Computed values

Q: What does PET-OMat-S (machine-learned potential) give for Pt₅Al₃ (Pbam) (biaxially strained by -1.2% in the (001) plane)?
A: The E(ε) − E(0) is 3.118 meV/atom and the mean in-plane stress σ∥ (positive = tensile) is -2.883 GPa.

Q: What does revPBE+D3(BJ) give for SrHgPBr (Pmm2) (+1% uniaxial strain along [010])?
A: The E(ε) − E(0) is 0.404 meV/atom and the applied uniaxial stress (σ > 0 for tension) is 0.455 GPa.